Formula	Case	Theory	Remark	Result
bilayer of H-WSTe (Te-W-S from the bottom) on H-WSTe (S-W-Te from the bottom) sliding from AbA BaB to AbA CbC stacking	sites labeled bottom to top, uppercase for anions and lowercase for cations	r2SCAN+rVV10	not checked against measurements	unit-cell parameter frozen at the single-layer value 3.350 Å; magnitude of the electrostatic potential step across a lone H-WSTe layer on this lattice 1.459 V; interlayer binding energy per unit area in the AbA BaB configuration 23.41 meV/Å^2; E_barrier for sliding from AbA BaB 43.74 meV per unit cell; sliding barrier per area (initial stacking AbA BaB) 4.501 meV/Å^2; interlayer sliding barrier starting from AbA CbC stacking 0.29 meV per unit cell
the gas-phase dissociation W(CO)5(thf) → W(CO)5 + THF	thf: tetrahydrofuran	B2GP-PLYP-D3(BJ)//ωB97X-D3(BJ)	not checked against measurements	BDE(0 K) 1.44 eV
Si(OH)F2–OSiH3 + H2O (aqueous Si–O cleavage, SiO2 cluster model)	model with 6 extra explicit waters, reacting associatively in pure water	ωB97M-V/C-PCM//B3LYP-D4	this method missed its lab check; the change with temperature is unreliable	common logarithm of the transition-state theory (TST) rate per bond per second in pure water at 80 °C 6.0; common logarithm of the transition-state theory (TST) rate per bond per second in pure water at 160 °C 5.6
surface reaction HCHO_ads → HCO_ads + H_ads on Mo(110) with 2.7 × 10¹⁴ cm⁻² of preadsorbed CH2CHCH2	surface cell area 1.12 nm²	harmonic transition-state theory on optB88-vdW//rev-vdW-DF2	the same calculation in rev-vdW-DF2 missed its lab check on clean surfaces' barriers; any barrier to entering the layer is left out	log10 of the probability of reaction per impinging gas molecule at 300 °C, provided the layer does not block it 0.0
sapphire (Al2O3)	Y substitutional on Al adjacent to a C substitutional on Al (YAl–CAl), lowest-energy structure taken separately for each charge	DD-r2SCAN	not checked against measurements	defect relaxation volume for q = 0 13.4 Å³
amorphous indium gallium zinc oxide with an atomic ratio of In:Ga:Zn = 3:1:1	O atom (bonded to 3 In; 3.35 Å from the defect) at an O vacancy holding two H (charge +2; as one H on metal and a hydroxyl; the missing O was bonded to 3 In and 1 Zn; nearest metals In at 2.1 Å, In at 2.2 Å, Zn at 2.7 Å, In at 2.7 Å and Zn at 2.9 Å)	HSE06 on r2SCAN geometries	such values missed their lab check; a learned potential made the glass	¹⁷O quadrupole coupling C_Q (eQV_zz/h) 5.44 MHz
amorphous gallium zinc oxide with an atomic Ga:Zn ratio of 2:1	O atom (bonded to 1 Ga and 2 Zn; 3.84 Å from the defect) at interstitial H (charge +1; as a hydroxyl; nearest metals Zn at 2.4 Å, Ga at 2.4 Å, Ga at 2.5 Å, Zn at 2.6 Å and Ga at 2.7 Å)	r²SCAN	such values missed their lab check; a learned potential made the glass	¹⁷O quadrupole coupling C_Q (eQV_zz/h) 4.94 MHz; EFG tensor asymmetry 0.44
reaction CH3O* → CH3* + O* on Al-terminated D023-ZrAl3(110)	-	rev-vdW-DF2	not checked against measurements	energy change of the surface reaction, each species adsorbed on its own -0.94 eV
GaN	interstitial Ga adjacent to a P substitutional on N (Ga_i–P_N), defect charge +1, C1 point symmetry	HSE06 at r2SCAN's lattice	-	average distance between the defect P atom and 5 neighboring Ga atoms 2.283 Å
amorphous indium gallium oxide with an atomic In:Ga ratio of 1:2	Ga atom (bonded to 5 O; to 6 O without the defect; 1.83 Å from the defect) at an O vacancy (charge +2; the missing O was bonded to 3 Ga; nearest metals Ga at 1.8 Å, Ga at 2.1 Å, Ga at 2.8 Å, In at 3.1 Å and Ga at 3.5 Å)	r²SCAN	such values missed their lab check; a learned potential made the glass	⁷¹Ga quadrupole coupling constant (C_Q) -16.2 MHz; EFG tensor asymmetry 0.64
AlAs	H interstitial defect adjacent to a Be substitutional on Al (H_i–Be_Al), lowest-energy structure taken separately for each charge	HSE	not checked against measurements	formation energy relative to the unstrained crystal at -1.5% hydrostatic volume strain, defect charge 0 -7 meV; formation energy relative to the unstrained crystal at +1.5% hydrostatic volume strain, defect charge 0 4 meV; change in defect formation energy at -2% biaxial strain in the (001) plane, most favorable orientation, charge state 0 -22 meV; change in defect formation energy at +2% biaxial strain in the (001) plane, most favorable orientation, charge state 0 -2 meV; strain-induced shift in formation energy for the lowest-energy defect orientation, uniaxial stress along [110], -1% strain, q = 0 -16 meV; strain-induced shift in formation energy for the lowest-energy defect orientation, uniaxial stress along [110], +1% strain, q = 0 -14 meV
SiGe (F-43m) with Tl replacing 1.56% of the Si atoms (3.7×10²⁰ cm⁻³)	ordered alloy phase, periodic dopants in the neutral charge state, undoped r2SCAN lattice vectors, spin-orbit effects omitted	LAK on r2SCAN geometries	not checked against measurements	band-unfolding weight on the Fermi surface 63 %; relative Tl weight in the band's Fermi-surface states 8.8 %; host band weight on the substitution site before doping (at the Fermi surface) 0.6 %